DFT results

We ran PET-OMat-S (machine-learned potential) on VZr2Se2S4 [C2/m, #12] (remark: doubtful: it includes the strain energy of another functional's geometry) and found that its mixing enthalpy with respect to P-31m VZr2S6 and P-31m VZr2Se6 is -0.608 meV/atom.